DFT results

Crystal  Functional  Result
Ta(110) (Im-3m) on AgInS2(101) (I-42d)  r2SCAN+rVV10  closest atomic contact across the interface 2.40 Å; interface dipole (ID) 0.0861 eV
Pm(0001) (P63/mmc) on KYS2(10-14) (R-3m)  r2SCAN+rVV10  closest atomic contact across the interface 2.81 Å; interface dipole (ID) 0.860 eV
InSb(110) (F-43m) on CaAl4O7(11-1) (C2/c)  r2SCAN+rVV10  closest atomic contact across the interface 2.08 Å
Cmcm InBr(010) on Fd-3m Si(111)  r2SCAN+rVV10  closest atomic contact across the interface 2.55 Å
Al(100) (Fm-3m) on YTaO4(010) (P2/c), lattice match 3  r2SCAN+rVV10  closest atomic contact across the interface 1.91 Å; interface dipole (ID) 0.764 eV
Mo2GaC(0001) (P63/mmc) on ZrO2(101) (P42/nmc), lattice match 2  r2SCAN+rVV10  closest atomic contact across the interface 2.12 Å; interface dipole (ID) 0.232 eV
Ti5Se4(100) (I4/m) on AlN(11-20) (P63mc)  r2SCAN+rVV10  closest atomic contact across the interface 2.04 Å; interface dipole (ID) -0.282 eV
HfC(100) (Fm-3m) on Te2SO7(010) (Pmn21)  r2SCAN+rVV10  closest atomic contact across the interface 2.22 Å; interface dipole (ID) -1.69 eV